Calculated properties

Q: What does LDA give for HfZr7C4N (R3m, no. 160)?
A: The near-Fermi-level density of states (DOS, window half-width ≈ 0.4 eV) is 0.392 states/eV per atom.

Task: estimate the r²SCAN result for Cu4As6N12O (I-43m, no. 217) (at 12 GPa) (remark: doubtful: the average over energy may be far from the value at the Fermi level itself, and can even change the other way).
Answer: near-Fermi-level density of states (DOS, window half-width ≈ 0.4 eV) 0.454 states/eV per atom and DOS spin polarization near EF -54.60 %

Q: What does PBEsol give for Co8Fe4AlSi3 (Pm-3m) (+3% biaxial strain in the (001) plane, other dimensions held)?
A: The near-Fermi-level density of states (DOS, window half-width ≈ 0.4 eV) is 0.989 states/eV per atom, the DOS spin polarization near EF is -61.84 %, the maximum atom-resolved spin moment is 2.790 Bohr magnetons, the strain energy per atom is 26.16 meV per atom and the mean in-plane stress (negative in compression) is 12.51 GPa.

Q: What does SCAN+rVV10 give for USbBi (P4/nmm, no. 129) (+2.4% biaxial strain in the (001) plane)?
A: The near-Fermi-level density of states (DOS, window half-width ≈ 0.4 eV) is 2.283 states/eV per atom and the maximum atom-resolved spin moment is 2.454 Bohr magnetons.

Q: What does BEEF-vdW give for Ag12Sn2BiPb (I4/mmm)?
A: The near-Fermi-level density of states (DOS, window half-width ≈ 0.4 eV) is 0.297 states/eV per atom.

Q: What does HSE06+D3(BJ) give for WSn3S4Te4 (P-6m2, no. 187) (on the lattice of WMo3S4Te4)?
A: The near-Fermi-level density of states (DOS, window half-width ≈ 0.4 eV) is 0.342 states/eV per atom.

Q: What does r²SCAN give for YCoNi3Sn6 (Cm, no. 8)?
A: The near-Fermi-level density of states (DOS, window half-width ≈ 0.4 eV) is 0.543 states/eV per atom.

Task: estimate the LDA result for Mg3IrO6 (R-3, no. 148) (-2% biaxial strain in the (0001) plane).
Answer: near-Fermi-level density of states (DOS, window half-width ≈ 0.4 eV) 0.608 states/eV per atom

Q: What does PBEsol give for GeIrF6 (R-3, no. 148) (remark: doubtful: this method may have relaxed the cell to another structure than the given one)?
A: The near-Fermi-level density of states (DOS, window half-width ≈ 0.4 eV) is 0.614 states/eV per atom.

Task: estimate the BLYP result for Au6In5 (C2/m, no. 12) (-1.5% uniaxial strain along [100]).
Answer: near-Fermi-level density of states (DOS, window half-width ≈ 0.4 eV) 0.336 states/eV per atom

Task: estimate the rev-vdW-DF2 result for TaW3Se8 (P-6m2, no. 187) (+0.8% biaxial strain in the (0001) plane).
Answer: near-Fermi-level density of states (DOS, window half-width ≈ 0.4 eV) 0.220 states/eV per atom, strain energy per atom 1.739 meV per atom and mean in-plane stress (negative in compression) 1.727 GPa

Q: What does WC give for Fe5Co6Ga (Cmmm, no. 65) (+2.25% shear strain between [001] and [010])?
A: The near-Fermi-level density of states (DOS, window half-width ≈ 0.4 eV) is 0.779 states/eV per atom, the DOS spin polarization near EF is -57.25 % and the maximum atom-resolved spin moment is 2.740 Bohr magnetons.